First-principles data

compound & symmetry & theory & result \\
\hline
AlF6MnTl & P312 & r²SCAN+U & shortest Al–F bond length 1.82 angstrom; shortest Mn–F bond length 2.12 angstrom; shortest Tl–F bond length 2.80 angstrom \\
AgCu7 & P4/mmm & r²SCAN & shortest Cu–Cu distance 2.50 angstrom; shortest Ag–Ag distance 2.64 angstrom \\
CaLa5Ga3 & P63/mcm & r²SCAN & shortest La–Ga bond length 3.09 angstrom; shortest Ca–Ca distance 3.48 angstrom; shortest La–La distance 3.48 angstrom \\
CaH6IrRb & F-43m & r²SCAN & shortest Ir–H bond length 1.67 angstrom; shortest Ca–H bond length 2.75 angstrom; shortest Rb–H bond length 2.75 angstrom \\
Ce5Ga3 & I4/mcm & r²SCAN & shortest Ce–Ce distance 2.90 angstrom; shortest Ga–Ga distance 2.90 angstrom; shortest Ce–Ga bond length 3.07 angstrom \\
Hf2InV & P4/mmm & r²SCAN & shortest Hf–V bond length 2.88 angstrom; shortest Hf–In bond length 3.05 angstrom \\
Ca2LaLiTe4 & P2/m & r²SCAN+rVV10 & shortest Li–Te bond length 3.10 angstrom; shortest Ca–Te bond length 3.13 angstrom; shortest La–Te bond length 3.17 angstrom \\
Ag2Mg9Sr3 & Immm & r²SCAN & shortest Mg–Ag bond length 2.86 angstrom; shortest Mg–Mg distance 2.92 angstrom; shortest Sr–Mg bond length 3.47 angstrom; shortest Sr–Ag bond length 3.51 angstrom \\
F3O3Tl3W & R3 & r²SCAN & shortest W–O bond length 1.78 angstrom; shortest W–F bond length 2.08 angstrom; shortest Tl–F bond length 2.70 angstrom \\
C10H16MnO9S & P21 & r²SCAN+rVV10 & shortest H–O bond length 0.97 angstrom; shortest H–C bond length 1.08 angstrom; shortest C–O bond length 1.25 angstrom; shortest C–C distance 1.39 angstrom; shortest C–S bond length 1.77 angstrom; shortest Mn–O bond length 2.14 angstrom \\
HfTiW4 & F-43m & r²SCAN & shortest W–W distance 2.66 angstrom; shortest Hf–W bond length 3.12 angstrom; shortest Ti–W bond length 3.12 angstrom \\
AlNi15Zn4 & P4/mmm & r²SCAN & shortest Ni–Al bond length 2.49 angstrom; shortest Ni–Ni distance 2.49 angstrom; shortest Ni–Zn bond length 2.50 angstrom \\
MoTi2Zr & P4/mmm & r²SCAN & shortest Ti–Mo bond length 2.70 angstrom; shortest Zr–Ti bond length 3.05 angstrom \\
NaBiZnTe3 & P21/m & r²SCAN+rVV10 & shortest Zn–Te bond length 2.64 angstrom; shortest Bi–Te bond length 3.00 angstrom; shortest Na–Te bond length 3.23 angstrom \\
Cs2F6MgV & Fm-3m & r²SCAN+U & shortest Mg–F bond length 2.07 angstrom; shortest V–F bond length 2.16 angstrom; shortest Cs–F bond length 2.99 angstrom \\
AuRb4Sb & C2/c & r²SCAN & shortest Au–Au distance 3.37 angstrom; shortest Rb–Au bond length 3.50 angstrom; shortest Rb–Sb bond length 3.69 angstrom \\